First-principles data

crystal & case & method & remark & energy referenced to the wurtzite film [meV per formula unit] \\
\hline
layered hexagonal AlN alloyed with Mg and Zr (16.7% and 16.7% of the cation sublattice, respectively), flat layers imposed & epitaxially strained to the (0001) plane of the wurtzite phase at +2% biaxial strain, single Al$_{32}$Mg$_{8}$Zr$_{8}$N$_{48}$ SQS & DFT (r2SCAN) & not checked against measurements & 148.2 \\
layered hexagonal (held flat) AlN with Zn on 8.33% of the cation sites and Hf on 8.33% of the cation sites & clamped to the wurtzite phase's (0001) plane at -3% biaxial strain, one quasi-random Al40Zn4Hf4N48 cell & HSE06 on r2SCAN+rVV10 geometries & not checked against measurements & 586.5 \\
layered hexagonal (held flat) GaN with Zn on 16.7% of the cation sites and Zr on 16.7% of the cation sites & clamped to the wurtzite phase's (0001) plane at 0% biaxial strain, one quasi-random Ga32Zn8Zr8N48 cell & r2SCAN+rVV10 & not checked against measurements & 362.7 \\
held-flat layered hexagonal AlN with 6.25% O substituting on the anion sublattice and 2.08% charge-compensating vacancies on the cation sublattice & clamped to the wurtzite phase's (0001) plane at +2% biaxial strain, Al47N45O3 cell & DFT (PBEsol) & not checked against measurements & 227.7 \\